{"formula": "IrAsTe", "sg": "Pca21", "case": "-2.25% uniaxial strain along [010]", "xc": "TASK", "E_onset (α = 10 μm⁻¹) [eV]": 2.225, "reflectance R at λ = 589 nm [%]": 43.30, "refractive index at a wavelength of 589 nm": 4.831, "absorption index k at 589 nm": 0.285, "refractive index at a wavelength of 193 nm": 2.019, "absorption index k at 193 nm": 2.691}
{"formula": "AuCN", "sg": "P6mm", "xc": "MGGAC", "E_onset (α = 10 μm⁻¹) [eV]": 2.526, "reflectance R at λ = 589 nm [%]": 19.04, "refractive index at a wavelength of 589 nm": 2.548, "absorption index k at 589 nm": 0.011, "refractive index at a wavelength of 193 nm": 1.938, "absorption index k at 193 nm": 0.834}
{"formula": "LiBi2NbO6 (lithium bismuth niobium oxide)", "sg": "R3, rhombohedral", "case": "R3 atomic arrangement with 40% mixed pairs", "xc": "r2SCAN meta-GGA", "remark": "doubtful: a label or description may not fit the structure that was computed", "E_onset (α = 10 μm⁻¹) [eV]": 3.191, "reflectance R at λ = 589 nm [%]": 19.36, "refractive index at a wavelength of 589 nm": 2.571, "absorption index k at 589 nm": 0.000, "refractive index at a wavelength of 193 nm": 2.138, "absorption index k at 193 nm": 1.616}
{"formula": "Hf2ZrSiO8", "sg": "P-42m", "xc": "GAM", "E_onset (α = 10 μm⁻¹) [eV]": 5.009, "reflectance R at λ = 589 nm [%]": 14.70, "refractive index at a wavelength of 589 nm": 2.244, "absorption index k at 589 nm": 0.000, "refractive index at a wavelength of 193 nm": 2.737, "absorption index k at 193 nm": 1.035}
{"formula": "Ca2CdZnSe4 (calcium cadmium zinc selenide)", "sg": "Amm2, orthorhombic", "xc": "DFT (PBEsol)", "E_onset (α = 10 μm⁻¹) [eV]": 2.818, "reflectance R at λ = 589 nm [%]": 21.53, "refractive index at a wavelength of 589 nm": 2.715, "absorption index k at 589 nm": 0.196, "refractive index at a wavelength of 193 nm": 1.711, "absorption index k at 193 nm": 1.612}
{"formula": "chalcopyrite SnZnP2", "case": "+2% biaxial strain in (001), no Poisson relaxation", "xc": "DFT (PBEsol)", "E_onset (α = 10 μm⁻¹) [eV]": 1.704, "reflectance R at λ = 589 nm [%]": 42.80, "refractive index at a wavelength of 589 nm": 4.082, "absorption index k at 589 nm": 1.649, "refractive index at a wavelength of 193 nm": 1.194, "absorption index k at 193 nm": 2.505}
{"formula": "Y2S3 (yttrium sulfide)", "sg": "Fddd, orthorhombic", "case": "in the Sc2S3 lattice", "xc": "DFT (PBEsol)", "E_onset (α = 10 μm⁻¹) [eV]": 1.731, "reflectance R at λ = 589 nm [%]": 32.15, "refractive index at a wavelength of 589 nm": 3.361, "absorption index k at 589 nm": 0.893, "refractive index at a wavelength of 193 nm": 2.499, "absorption index k at 193 nm": 1.439, "experiment": "unstrained Y2S3 (P21/m): refractive index 2.61 (at 589 nm, only one index listed)"}
{"formula": "Hg2Cd2Se3Te", "sg": "P3m1, trigonal", "xc": "TASK", "E_onset (α = 10 μm⁻¹) [eV]": 2.232, "reflectance R at λ = 589 nm [%]": 22.07, "refractive index at a wavelength of 589 nm": 2.703, "absorption index k at 589 nm": 0.403, "refractive index at a wavelength of 193 nm": 2.022, "absorption index k at 193 nm": 0.977}
{"formula": "intermetallic LiNbCoAl", "sg": "F-43m, cubic", "case": "-2.4% uniaxial deformation along [110]", "xc": "mBJ", "E_onset (α = 10 μm⁻¹) [eV]": 1.161, "reflectance R at λ = 589 nm [%]": 69.46, "refractive index at a wavelength of 589 nm": 5.529, "absorption index k at 589 nm": 5.458, "refractive index at a wavelength of 193 nm": 1.796, "absorption index k at 193 nm": 2.442}
{"formula": "ZrHf3S7Se", "sg": "P3m1, trigonal", "xc": "HSE06+D3(BJ)", "E_onset (α = 10 μm⁻¹) [eV]": 2.551, "reflectance R at λ = 589 nm [%]": 28.55, "refractive index at a wavelength of 589 nm": 3.295, "absorption index k at 589 nm": 0.003, "refractive index at a wavelength of 193 nm": 2.672, "absorption index k at 193 nm": 1.648}
{"formula": "CuAgSr2S2F2", "sg": "P-4m2, tetragonal", "xc": "TASK", "E_onset (α = 10 μm⁻¹) [eV]": 4.233, "reflectance R at λ = 589 nm [%]": 13.77, "refractive index at a wavelength of 589 nm": 2.180, "absorption index k at 589 nm": 0.000, "refractive index at a wavelength of 193 nm": 2.250, "absorption index k at 193 nm": 1.371}
{"formula": "Au2ZnSiS3Se", "sg": "Cm", "xc": "evGW0@r2SCAN", "E_onset (α = 10 μm⁻¹) [eV]": 3.067, "reflectance R at λ = 589 nm [%]": 23.24, "refractive index at a wavelength of 589 nm": 2.861, "absorption index k at 589 nm": 0.001, "refractive index at a wavelength of 193 nm": 2.155, "absorption index k at 193 nm": 1.658}